First-principles data

According to r²SCAN, Ru on the Al sublattice at the Σ7 (321)[-111] symmetric tilt GB of CsCl-ordered RuAl (antisite on the Al sublattice, 1.3 Å from the boundary plane, areal density 1/1.00 nm⁻²) (remark: not checked against measurements) has a solute binding energy relative to a substitutional site in bulk RuAl, negative if bound of -0.08 eV.